hybrid DFT (HSE06) predicts that isokite (CaMgPO4F) has a calculated largest spacing between adjacent energy levels near the Fermi level of 7.695 eV and a calculated ε(lowest unoccupied) − ε(highest occupied) of 7.695 eV.
PET-MAD-S 1.6 (machine-learned potential) gives intermetallic Y2Al3 (space group Cmcm) a formation energy from the elements of -0.50 eV atom⁻¹.
MACE-MPA-0 (machine-learned potential) gives a neutral tungsten monovacancy (VW) in WMo5N6 (tungsten molybdenum nitride) (space group R32) (48-atom supercell, referenced to the pure elements) an energy of formation of 0.35 eV.
MACE-MPA-0 (machine-learned potential) predicts that PdCu4Zn5 (space group P4/mmm) has a mean atomic volume of 13.3 A^3/atom.
DFT (PBEsol) predicts that a film, in (110) orientation, of intermetallic HfFeRhAl (thickness ≈ 9 Å, Ga substituted for the outermost Al) has a net magnetic moment μ of 0.18 μ_B/atom.
DFT (r2SCAN) predicts that aluminum on the zinc site (AlZn) (site 1 of 2) in CdHg3Zn2S6 (cadmium mercury zinc sulfide) (space group P3m1) (dopant: Al, 25%) has an a-axis length of 4.060 Å, a unit cell dimension c of 20.11 Å, a mean dopant-site bond length (CN = 4) of 2.384 Å and a relative variation of the volume per atom of 1.179 %.
hybrid DFT (HSE06) gives a (010) slab of Sc4HfN5 (scandium hafnium nitride) (space group Immm) (t_film = 8.9 Å) (remark: doubtful) a work function φ of 2.06 eV.
rev-vdW-DF2 predicts that iodine on the tellurium site (ITe) in 1T-SiTe2 (space group P-3m1) (sublattice concentration 1/36) (remark: doubtful) has a mean density of states in a window of roughly ±0.4 eV centred on EF of 0.403 states/eV per atom.
DFT-LDA gives LaCu3Ge2 (lanthanum copper germanide) (space group P6_3/mmc) a calculated band gap Eg of 0.00 eV.
rMS-RPBEl predicts that iridium on the nickel site (IrNi) in BaNiO2 (barium nickel oxide) (space group Cmcm) (sublattice concentration 1/8) has a total magnetic moment per cell of 1.002 Bohr magnetons and a max. atomic spin moment ms of 0.416 Bohr magnetons.
r2SCAN+SOC gives an intermetallic Pd8AuZn2(001) slab (space group C2/m) (t_film = 17.8 Å) (remark: doubtful: it includes the strain energy of another functional's geometry) a surface energy of 1.73 J/m².
DFT (PBEsol) gives Ta3FeCo7Sn (space group R3m) a mean density of states in a window of roughly ±0.4 eV centred on EF of 1.258 states/eV per atom, a spin polarization near EF of -22.23 %, a max. atomic spin moment ms of 1.604 Bohr magnetons and a mixing enthalpy with respect to R3m Ta3Fe8Sn and R3m Ta3Co8Sn of 1.777 meV/atom.
DFT (PBEsol) predicts that Ag substituting for Al in Ti2AlN (space group P63/mmc) (25% Ag) has a mean density of states in a window of roughly ±0.4 eV centred on EF of 0.480 states/eV per atom.
TM gives intermetallic Nb2WMo4 (space group Fmm2) a mean density of states in a window of roughly ±0.4 eV centred on EF of 0.580 states/eV per atom.
DFT (r2SCAN) gives gold on the palladium site (AuPd) (12-fold site) in intermetallic HfPd5Al (space group P4/mmm) (sublattice concentration 1/20) an a-axis length of 4.024 Å, a unit cell dimension c of 6.911 Å, a mean dopant-site bond length (CN = 12) of 2.838 Å and a relative variation of the volume per atom of 0.591 %.
DFT (PBEsol) predicts that an atomically thin sheet of WMoS3Se (remark: doubtful) has an electron affinity (EA) of 3.79 eV.
SCAN+rVV10 gives selenium on the bromine site (SeBr) in a sheet of LaBr2 (lanthanum bromide) (sublattice concentration 1/24) a calculated ε(lowest unoccupied) − ε(highest occupied) of 0.000 eV.
DFT (PBEsol) predicts that Na4Ag2SbBi (space group Amm2) has a calculated largest spacing between adjacent energy levels near the Fermi level of 0.509 eV and a calculated ε(lowest unoccupied) − ε(highest occupied) of 0.509 eV.
DFT (r2SCAN) predicts that a neutral oxygen monovacancy (VO) (site 1 of 4) in Ag3As2O8 (space group P-1) (26-atom simulation cell) has a mean outward displacement of first-shell atoms from the defect site of -0.193 Å and a largest displacement magnitude among host-lattice atoms of 0.447 Å.
DFT (PBEsol) gives Fe2Ni3Al3 (space group Amm2) a mean density of states in a window of roughly ±0.4 eV centred on EF of 0.699 states/eV per atom, a spin polarization near EF of -23.67 %, a max. atomic spin moment ms of 2.457 Bohr magnetons, a spin-orbit-induced magnetic anisotropy energy (positive for an easy axis) of 0.042 meV/atom, a magnetocrystalline anisotropy constant K (K > 0 for an easy axis) of 0.590 MJ/m³ and an orbital part of the moment on the most strongly magnetic element of 0.044 Bohr magnetons.
DFT (PBEsol) predicts that Co substituting for Ge in A15 Mo3Ge (space group Pm-3n) (25% Co) has an a-axis length of 4.890 Å, a mean dopant-site bond length (CN = 12) of 2.709 Å and a relative variation of the volume per atom of -1.097 %.
DFT (PBEsol) predicts that hafnium on the gold site (HfAu) in intermetallic Au3Cu (space group Pm-3m) (dopant: Hf, 8.33%) has a mean density of states in a window of roughly ±0.4 eV centred on EF of 0.390 states/eV per atom.
DFT-LDA gives barium on the rubidium site (BaRb) in Rb2NaMgF6 (rubidium sodium magnesium fluoride) (space group I4/mmm) (sublattice concentration 1/6) (remark: doubtful: it includes the strain energy of another functional's geometry) a substitutional energy of -6.89 eV.
r2SCAN+SOC gives an intermetallic TaPt5(010) slab (space group Cmmm) (t_film = 17.7 Å) (remark: doubtful: it includes the strain energy of another functional's geometry) a surface energy of 1.72 J/m².